Computed values

Task: estimate the r²SCAN (VASP) result for S on P's site at the coherent twin boundary on (111) in BP (space group F-43m) (a rotation twin, charge +1) (remark: not checked against measurements; uncertain by about 0.005 eV from the potential step across the fault).
Answer: dopant segregation energy at the site closest to the fault plane, taken from the side of the polar fault with the lower dopant energy, negative values meaning segregation is favored 0.050 eV and dopant segregation energy at the most favorable site near the fault, taken from the side of the polar fault with the lower dopant energy, negative values meaning segregation is favored -0.003 eV

Q: What does DD-PBE0 on HSE06 geometries give for tantalum at an interstitial site in β-Si₃N₄ (charge +3, spin 1, about S6 symmetry, nucleus: Ta with 6 N at 2.34 Å, part of the defect and with the most spin) (remark: transition-metal guests' couplings missed their lab check; the orbital term is left out, and may be large; the isotropic part lacks core polarization)?
A: The ¹⁸¹Ta anisotropic hyperfine parameter b (A∥ = a + 2b) is -0.17 MHz.

Q: What does PBE0-D3(BJ)//ωB97X-D3(BJ) give for dissociative ionization of gaseous GeCl₂I into GeClI + Cl⁺ + 2 e⁻ by electron impact (remark: not checked against measurements)?
A: The 0 K thermochemical limit for the reaction is 15.16 eV.

Q: What does CCSD(T) with measured sublimation enthalpies give for the reaction 1/2 [RhCl(CO)2]2(g) + 1/6 B2H6(g) → Rh(s) + 1/3 BCl3(g) + 2 CO(g) + 1/2 H2(g)?
A: The ΔH_rxn(298 K) is 0.39 eV.

Q: What does r²SCAN with semicore states give for an O atom (bonded to 2 In and 2 Zn at 2.00 to 2.33 Å) in amorphous In-Zn oxide (In:Zn = 1:1) (defect-free, quenched sample 1) (remark: such values missed their lab check; a learned potential made the glass)?
A: The ¹⁷O quadrupolar coupling constant C_Q is 1.81 MHz.

Q: What does transition-state theory on r²SCAN+rVV10 give for the reaction Mo(CO)6 → Mo(CO)5* + CO on SiO₂ (amorphous, Si-CH₃ surface density 4.1/nm²) (lateral cell area 1.45 nm², under 10 Pa of gas) (remark: this method missed its lab check on sticking probabilities; may include the release of crowding strain; one patch of a glass that a learned potential made; the slab may have a lower form)?
A: The Arrhenius activation energy of the reaction from the adsorbed state at 250 °C is 1.35 eV, the log10 of the first-order pre-exponential factor for reaction of the adsorbed species in s⁻¹ at 250 °C is 13.7, the log10 k_fwd (k_fwd in s⁻¹, adsorbed reactant) at 250 °C is 0.7, the decadic logarithm of the reverse reaction rate constant, k in s⁻¹, at 250 °C is 9.3 and the log10 of the reaction probability at 250 °C is -11.8.

Task: estimate the ωB97M-V//ωB97X-D3(BJ) result for gaseous Fe(CO)⁻ (anion of: carbonyliron) (remark: spin-contaminated).
Answer: ground state multiplicity M 4

Task: estimate the r2SCAN result for the CsCl-type IrAl(110)–O–CsCl-type IrAl(110) junction with 7.9 O atoms per nm² (stack order bottom → top, close-packed rows ∥) (remark: an idealized interface; a lower structure may exist).
Answer: Bader charge of interlayer O, averaged over atoms -1.69 e, smallest distance between an oxygen atom and any aluminum atom 1.76 Å and smallest distance between an oxygen atom and any iridium atom 2.16 Å